Ta-Pd compound Ta2Pd in #140
functional: HSE06
D(E) averaged from about 0.2 eV below to about 0.2 eV above EF: 0.661 states/eV per atom

Ca-Cu-In-Sn compound CaCu4In2Sn in #166
functional: PBEsol
D(E) averaged from about 0.2 eV below to about 0.2 eV above EF: 0.395 states/eV per atom
arithmetic mean of the Voigt and Reuss shear moduli: 11.74 GPa
isotropic Young's modulus in the Voigt–Reuss–Hill (VRH) scheme: 33.01 GPa
single-crystal elastic constant C11: 120.8 GPa
single-crystal elastic constant C12: 74.57 GPa
single-crystal elastic constant C13: 32.00 GPa